Simulation summary

Calculations on the reaction Mo(CO)6 → MoC6O6* (in which its C bonds to the surface's O) on bare amorphous HfO2 surface (1.19 nm² cell, gas at 10 Pa) with transition-state theory on r²SCAN+rVV10 (remark: this method missed its lab check on sticking probabilities; one patch of a glass that a learned potential made) yield a log10 of the first-order pre-exponential factor for reaction of the adsorbed species in s⁻¹ at 250 °C of 12.5 and a base-10 logarithm of the unimolecular rate constant from the adsorbed state in s⁻¹ at 250 °C of 8.2.

With transition-state theory on r²SCAN+rVV10, we obtain for the reaction Si(NCO)4 → Si(NCO)3* + NCO* at a full inhibitor layer of butanethiol (bound by BuSH → C4H9S* + ½ H2; 5.9 per nm²) on bare Mo(110) (1.54 nm² cell, gas at 10 Pa) (remark: not checked against measurements; from a constrained structure, not a true saddle; the inhibitors move aside, over an unknown barrier; the top may be a constrained point on the way into the layer; with estimated vibrations) a log10 of the first-order pre-exponential factor for reaction of the adsorbed species in s⁻¹ at 250 °C of 7.6 and a base-10 logarithm of the unimolecular rate constant from the adsorbed state in s⁻¹ at 250 °C of -20.3.

With transition-state theory on r²SCAN+rVV10, we obtain for the reaction [C8H17O3P]H* + MoCl5 → [C8H17O3P]MoCl4* + HCl at a full inhibitor layer of octylphosphonic acid (bound by OctPO3H2 → PC8H18O3* + ½ H2; 5.0 per nm²) on clean TiN(100) (1.78 nm² cell, gas at 10 Pa) (remark: not checked against measurements; a higher saddle may lie on the way; the adsorbed precursor is ionized, so this holds only at about one per cell; with estimated vibrations) a log10(r_net / s⁻¹) per site at 250 °C, competing reactions neglected of 0.7, a log10(r_net / s⁻¹) per site at 400 °C, competing reactions neglected of 0.1 and a log10(r_net / s⁻¹) per site at 550 °C, competing reactions neglected of -0.3.

Calculations on H2 adsorbed on amorphous MoO3 with 4.1 OH per nm² (a model of molybdenum's native oxide), carrying the product of Ru(chd)(CO)3 → Ru(chd)(CO)2* + CO (1.46 nm² cell) with r²SCAN+rVV10 (remark: one patch of a glass that a learned potential made; the precursor's own reaction is doubtful) yield an adsorption-induced change in cell dipole moment, positive with the positive end outward of -0.03 e Å, a ΔE_ZPE of adsorption of 0.09 eV and an entropy change upon adsorption within the harmonic approximation, T = 250 °C, p = 1 bar of -91 J/(mol K).

With HSE06-D3(BJ)//r²SCAN+rVV10, we obtain for the reaction MoCl5 → MoCl4* + Cl* at a full inhibitor layer of 3-hexyne (bound by hexyne + H* → C6H11*; 2.7 per nm²) on amorphous WO3 with 4.1 OH per nm² (a model of tungsten's native oxide) (1.46 nm² cell) (remark: not checked against measurements; one patch of a glass that a learned potential made) a reaction energy to the adsorbed products, relative to the separated reactants of -1.21 eV.

With optB88-vdW//r²SCAN+rVV10, we obtain for the reaction MoCl5 → MoCl4* + Cl* at a full inhibitor layer of (dimethylamino)trimethylsilane (bound by SiMe3(NMe2) → SiC5H14N* + ½ H2; 1.9 per nm²) on clean Cu(110) (1.08 nm² cell) (remark: not checked against measurements; the inhibitors move aside, over an unknown barrier) a reaction energy to the adsorbed products, relative to the separated reactants of -2.99 eV.

With r²SCAN+rVV10, we obtain for the reaction C3H9OSi* + H* → C3H10OSi at a full inhibitor layer of (dimethylamino)trimethylsilane (bound by SiMe3(NMe2) + H* → SiC3H9* + C2H7N; 2.3 per nm²) on hydroxylated rutile SnO2(110) surface, terminal OH density 4.7 nm⁻² and bridging OH density 4.7 nm⁻² (1.29 nm² cell) (remark: this method missed its lab check on layers' densities and losses; sensitive to the slab's thickness) an energy change of reaction, with the products still adsorbed of 0.34 eV, a ΔE_rxn (separated products) of 2.50 eV and a by-product desorption energy of 2.16 eV.

With transition-state theory on r²SCAN+rVV10, we obtain for the reaction N-H* + Ru(EtCp)2 → N-Ru(EtCp)* + EtCpH (Ru(EtCp)2 = bis(ethylcyclopentadienyl)ruthenium) at a full inhibitor layer of 1,2-ethanedithiol (bound by ethanedithiol + NH2* → C2H5S2* + NH3; 3.4 per nm²), less one molecule per cell, on amorphous Si3N4 surface with 4.3 NH2 nm⁻² and 4.3 NH nm⁻² (1.16 nm² cell, gas at 10 Pa) (remark: not checked against measurements; a lower path may exist; an unconfirmed saddle; its edge-sharing tetrahedra may be unusually reactive; one patch of a glass that a learned potential made; the reference layer relaxed to a lower form; the separated products may be too high; the slab has a lower form; with estimated vibrations) a log10(r_net / s⁻¹) per site at 150 °C, competing reactions neglected of -25.8, a log10(r_net / s⁻¹) per site at 250 °C, competing reactions neglected of -21.1 and a log10(r_net / s⁻¹) per site at 350 °C, competing reactions neglected of -18.0.